First-principles data

According to r²SCAN, ZnLi10P4S16 (#1) has an average Bader volume per Li atom of 3.8 Å3, an average Bader volume per Zn atom of 13.6 Å3, an average Bader volume per P atom of 10.3 Å3 and an average Bader volume per S atom of 32.8 Å3.

According to r²SCAN, In2Au4CuSr (#166) has an average Bader volume per Sr atom of 19.8 Å3, an average Bader volume per Cu atom of 12.0 Å3, an average Bader volume per Au atom of 25.3 Å3 and an average Bader volume per In atom of 19.1 Å3.

At the r²SCAN level, GaRu3Ti2 (#164) shows an average Bader volume per Ti atom of 8.9 Å3, an average Bader volume per Ru atom of 18.2 Å3 and an average Bader volume per Ga atom of 12.0 Å3.

According to r²SCAN, PbHfAs2O8 (#12) has an average Bader volume per Pb atom of 22.6 Å3, an average Bader volume per Hf atom of 9.9 Å3, an average Bader volume per As atom of 7.9 Å3 and an average Bader volume per O atom of 16.3 Å3.

At the r²SCAN+U level, PuCa2O4 (#55) shows an average Bader volume per Ca atom of 12.1 Å3, an average Bader volume per Pu atom of 16.0 Å3 and an average Bader volume per O atom of 15.0 Å3.

At the r²SCAN level, PuAsOSe2 (#49) shows an average Bader volume per Pu atom of 18.4 Å3, an average Bader volume per As atom of 20.5 Å3, an average Bader volume per O atom of 11.4 Å3 and an average Bader volume per Se atom of 28.2 Å3.

According to r²SCAN, Nb2Sm4Na2K2O13 (#15) has an average Bader volume per K atom of 19.3 Å3, an average Bader volume per Na atom of 8.1 Å3, an average Bader volume per Sm atom of 15.6 Å3, an average Bader volume per Nb atom of 10.2 Å3 and an average Bader volume per O atom of 15.9 Å3.

At the r²SCAN level, AgNi3Zr8 (#123) shows an average Bader volume per Zr atom of 18.3 Å3, an average Bader volume per Ni atom of 19.4 Å3 and an average Bader volume per Ag atom of 23.9 Å3.